Task: estimate the r2SCAN result for a (001)-oriented surface of Li3Ba2TaN4 [C2/c] (9.6 Å film).
Answer: ionization potential 2.3 eV

Q: What does rVV10 give for a freestanding sheet of LaBrI2 [Cmcm] (2 layers)?
A: The ionization potential is 6.3 eV.

Task: estimate the MS2 result for a freestanding sheet of Nb2Mo2O11 [R-3m] (2 layers).
Answer: ionization potential 8.9 eV

Q: What does HSE06 give for a (100)-oriented surface of V2AgO6 [P-1] (10.4 Å film) (remark: doubtful)?
A: The ionization potential is 7.7 eV.

Task: estimate the HISS result for the (010) surface of ZnSnPSb [Cc] (4.2 Å film).
Answer: ionization potential 5.6 eV

Task: estimate the MGGAC result for the (11-20) surface of delafossite ScAgO2 [R-3m] (9.6 Å film).
Answer: ionization potential 5.1 eV

Task: estimate the r2SCAN+D3(BJ)-ATM result for a (010)-oriented surface of YSeO3F [P2_1/m] (3.5 Å film).
Answer: ionization potential 6.6 eV

Q: What does r2SCAN+D3(BJ)-ATM give for a (010)-oriented surface of Mg2ZnO3 [Ama2] (11.9 Å film)?
A: The ionization potential is 5.8 eV.

Q: What does PBEsol give for neutral V_O (next to 3 Pt) in a sheet of MnPt3O8 (36-atom cell) (remark: not the ground state)?
A: The ionization potential is 7.0 eV.

Task: estimate the r2SCAN result for a (100)-oriented surface of SrO2 [Immm] (6.3 Å film).
Answer: ionization potential 3.1 eV

Q: What does HSE06 give for a (100)-oriented surface of RuPS [P2_1/c] (5.3 Å film)?
A: The ionization potential is 5.2 eV.

Task: estimate the r2SCAN result for a (10-11)-oriented surface of SrCu2Se2 [P-3m1] (9.5 Å film).
Answer: ionization potential 3.7 eV

Q: What does N12 give for a (010)-oriented surface of Cd5STe4 [Cm] (9.0 Å film)?
A: The ionization potential is 5.2 eV.

Q: What does HSE06 give for a (110)-oriented surface of LiPF6 [Fm-3m] (12.9 Å film)?
A: The ionization potential is 10.9 eV.

Q: What does r2SCAN give for a (100)-oriented surface of HfVO4 [C2/m] (18.1 Å film)?
A: The ionization potential is 5.2 eV.

Task: estimate the PBEsol result for the (10-10) surface of Cs2ThI6 [P-3m1] (14.5 Å film).
Answer: ionization potential 5.6 eV